* non-crystalline HfO2, reaction Hf-O + HBr → Hf-Br + H-O of one molecule with one Hf-O bond, one bond selected for low ETS, r = 1.92 Å, CN(attacked Hf) = 7 O, CN(leaving O) = 2 Hf, θ(Hf–O–Hf) = 113°: r²SCAN on r²SCAN+rVV10 geometries (remark: the same calculation in r2SCAN+rVV10 missed its lab check on reaction energies; a learned potential made the glass; other bonds change too; the search is unsure in glasses with a metal; the molecule falls apart with no barrier; the attacked bond doesn't fully break) ΔE_rxn (vs. free molecule + empty glass, negative = favourable) 0.26 eV